Calculated properties

r2SCAN-L predicts that Sn at the Ti position (site 1 of 2) in Ti4BiN2S (P-6m2) (1/16 substitution) has a density of states within about 0.4 eV of the Fermi energy of 0.546 states/eV per atom.
r2SCAN meta-GGA predicts that Al substituting for Zn in BaZnIn3 (I4mm) (1 in 5) has a lattice constant a of 4.806 Å, a lattice constant c of 11.94 Å, a mean dopant–neighbour distance over the 5 closest atoms of 2.840 Å and a volume change per atom of 0.431 %.
HSEsol predicts that Y5Bi4S (I4/m) has a density of states within about 0.2 eV of the Fermi energy of 0.209 states/eV per atom.
r2SCAN+D3(BJ) gives PdIn2(111) surface (Fm-3m) (d_slab = 11.0 Å) a work function Φ of 4.03 eV.
DFT (PBEsol) gives vanadium at the Ti position in HfGa2-type TiAl2 (1/8 substitution) a substitutional energy of 0.80 eV.
MACE-MPA-0 (machine-learned potential) gives Ta3NbCo12 (Im-3m) a formation energy of -0.22 eV/atom.
rVV10 gives a neutral Np-site vacancy in NpAl3 (Pm-3m) (32-atom cell, Al-rich growth conditions) a defect formation energy of 1.66 eV.
HSE06 hybrid DFT predicts that neutral antisite Al on the Hf sublattice in Al4HfZr2C6 (R-3m) (52-site supercell) has a density of states within about 0.4 eV of the Fermi energy of 0.129 states/eV per atom.
DFT (PBEsol) gives Ba2InReO6 (Fm-3m) a density of states within about 0.4 eV of the Fermi energy of 0.340 states/eV per atom, a spin polarisation near the Fermi level of 85.72 % and a maximum atom-resolved spin moment of 1.015 μB.
r2SCAN meta-GGA gives Ag substituting for Fe in hcp Fe (P63/mmc) (1 in 36) a lattice constant a of 2.538 Å, a lattice constant c of 4.405 Å and a volume change per atom of 24.57 %.
DFT (PBEsol) gives Pb2PdCl6(001) surface (P21/c) (d_slab = 16.1 Å) a surface energy σ of 0.16 J/m².
r2SCAN meta-GGA gives P at the Ge position (site 1 of 3) in Ti5Pt3Ni2Ge5 (C2) (1/10 substitution) a substitutional energy of 0.10 eV.
optB86b-vdW gives CdHgZnSe3(010) surface (Cm) (d_slab = 4.2 Å) a calculated band gap Eg of 1.64 eV.
rev-vdW-DF2 predicts that the (110) surface of MgW4Ir5 (P4/mmm) (5.9 Å film) (remark: doubtful) has a density of states within about 0.2 eV of the Fermi energy of 0.835 states/eV per atom.
r2SCAN+D3(BJ) gives As at the Te position in Ga2TeSe (P-6m2) (1/8 substitution) a lattice constant a of 3.927 Å, a lattice constant c of 16.01 Å, a mean dopant–neighbour distance over the 3 closest atoms of 2.397 Å and a volume change per atom of -2.628 %.
HSE12 gives Nb3Ir4Zn(110) surface (P4/mmm) (d_slab = 8.1 Å) a density of states within about 0.2 eV of the Fermi energy of 0.605 states/eV per atom.
r2SCAN+rVV10 predicts that Sn substituting for Mg (site 2 of 3) in Mg5Sb (Cmmm) (1 in 30) (remark: doubtful: it includes the strain energy of another functional's geometry) has a substitutional energy of -0.15 eV.
optB88-vdW predicts that lanthanum lutetium oxide (P-6m2) has a volume per atom of 20.1 Å³/atom.
DFT (PBEsol) gives the (110) surface of cubic BAs (F-43m) (6.8 Å film) a surface energy σ of 1.68 J/m².
r2SCAN+rVV10 predicts that Mn substituting for S (site 1 of 3) in ZrS3 (P21/m) (1 in 24) (remark: doubtful) has a substitutional energy of 0.60 eV.
HSE06 hybrid DFT gives a (10-11) slab of RuRh (film thickness ca. 9 Å, Miller–Bravais indices {20-21} in the underlying hexagonal lattice) a calculated band gap Eg of 0.00 eV.
HSE06+D3 predicts that LiScI4 (C2/m) (remark: doubtful) has a hole conductivity effective mass (directional harmonic mean) of 0.935 m₀.
DFT (PBEsol) predicts that Pt8Ga (I4/mmm) has a formation energy of -0.19 eV/atom.
HSE06 hybrid DFT gives MnAl6Si2(10-10) surface (P-62m) (d_slab = 5.9 Å) (remark: doubtful) a spin polarisation near the Fermi level of 14.17 %.